Simulation summary

| Formula | Space group | Case | Method | Remark | Result |
|---|---|---|---|---|---|
| Ba2TlIO6 | R-3 | - | r²SCAN | doubtful: two programs disagree under PBEsol | hole effective mass (harmonic mean over directions) 1.119 m_e |
| MgBe4S2Se3 | R3m | - | r²SCAN | - | hole effective mass (harmonic mean over directions) 0.524 m_e |
| MgZrN2 | I41/amd | -3% biaxial strain in the (001) plane | revM11 | - | calculated minimum direct band gap 6.891 eV |
| Ca2Au | Cmce | - | LDA | - | DOS within ~0.2 eV of E_F 0.802 states/eV per atom |
| AgAlTe2 | R-3m | - | MACE-MPA-0 (machine-learned potential) | - | G_VRH 12.64 GPa; modulus of elasticity (Hill average) 34.91 GPa; C11 84.93 GPa; C12 34.58 GPa; C13 34.19 GPa; C33 65.89 GPa |
| Zn7Sb | P-6m2 | - | LDA | - | atomic volume 16 Å³ per atom |
| Mg5ZnSSe2Te3 | Pm | - | PBEsol | - | ΔH_f -0.9 eV per atom |
| ordered ZnSe0.2Te0.8 | Imm2 | - | PBEsol | - | ΔH_f -0.4 eV per atom |
| KGeSb | P3m1 | - | PET-MAD-S 1.6+D3(BJ) (machine-learned potential) | - | frequency of the lowest Γ-point optical mode (negative values denote imaginary frequencies) 97.78 1/cm |
| Sc4HfTiIr6 | C2/m | - | r²SCAN+SOC | doubtful: it includes the strain energy of another functional's geometry | ΔH_f -1.1 eV per atom |
| V6IrGe | Pm-3 | - | HSE06 | - | calculated band-gap energy 0.0 eV |
| BaGa2H2 | P-3m1 | - | HSE06 | - | ΔH_f -0.5 eV per atom |
| K3Ta2SbO9 | P-3m1 | - | optB88-vdW | - | atomic volume 13 Å³ per atom |
| CsCaCO3F | P-6m2 | - | DD-r²SCANH | - | calculated band-gap energy 8.5 eV |
| TiGe2O6 | P-31m | - | LDA | - | electron effective mass 1.11 m_e |
| HfTi2InB | P4/mmm | - | PET-OMat-S (machine-learned potential) | - | atomic volume 17 Å³ per atom |